| crystal | symmetry | case | functional | remark | A$_{iso}$(¹⁷⁵Lu) [MHz] | anisotropic ¹⁷⁵Lu hyperfine constant b (A∥ = a + 2b) [MHz] |
|---|---|---|---|---|---|---|
| monoclinic HfO2 | P21/c | Lu on Hf's site next to interstitial Li, charge +1, spin 1/2, about C1 symmetry, nucleus: Lu with 7 O at 2.18 to 2.31 Å and 1 Li at 2.60 Å, part of the defect, 2.31 Å from the atom with the most spin | DD-PBE0 on HSE06 geometries | the isotropic part lacks core polarization | -27.8 | 0.52 |